## Sc6Ge2SbS3 [#12]
r²SCAN results
states at Fermi level with spin-orbit coupling: 0.22 per eV per atom

## MnZr2TiS6 [#146]
r²SCAN results
magnetisation: 0.17 T
spin polarisation at Fermi level: -96 %

## Na2TlAlO4 [#82]
r²SCAN results
formation energy: -1.9 eV/atom

## Fe2AuAl [I4/mmm]
r²SCAN results
resistivity times mean free path along worst axis: 12.3 ×10⁻¹⁶ Ω m²
spin polarisation of current: 54 %